{"formula": "amorphous InGaZnO4", "case": "O atom (bonded to 1 In, 2 Ga and 1 Zn; 3.41 Å from the defect) at an O vacancy (charge +2; the missing O was bonded to 1 In, 1 Ga and 2 Zn; nearest metals Zn at 1.9 Å, Ga at 2.1 Å, Zn at 2.5 Å, In at 3.0 Å and Ga at 3.1 Å)", "xc": "HSE06 on r2SCAN geometries", "remark": "such values missed their lab check; a learned potential made the glass", "nuclear quadrupole coupling constant C_Q of ¹⁷O [MHz]": 2.10}